First-principles data

r2SCAN+rVV10 run on Br6In2Rb in P-4, no. 81 finished: density = 4.00 g/cm³, energy above the lowest-energy combination of other phases = 35 meV atom⁻¹, crystal binding energy relative to isolated atoms = 2.86 eV atom⁻¹
r2SCAN+rVV10 run on CoCsScSe3 in Cmcm, no. 63 finished: maximum atomic magnetic moment μ_max = 2.23 μ_B, spontaneous magnetization = 0.00 T, energy advantage of parallel spin alignment over the best alternative arrangement = -74 meV per magnetic atom
r2SCAN meta-GGA run on Ca2SiB2O7 in C2/c finished: magnetic moment = 0.00 μ_B/atom
r2SCAN meta-GGA run on Sr2AsF in P21/c finished: mean atomic volume = 25.8 A^3/atom